Calculated properties

formula & system & method & C$_Q$(³³S) [MHz] & net unpaired spin inside the atomic Voronoi polyhedron [electrons] \\
\hline
AlN & ($\mathrm{S_{N}}$ + $\mathrm{Hf_{Al}}$) complex, charge +1, spin 1/2, about Cs symmetry, nucleus: S with 3 Al at 2.21 Å and 1 Hf at 2.41 Å, part of the defect, 2.41 Å from the atom with the most spin & PBEsol on HSE06 geometries & 1.79 & 0.082 \\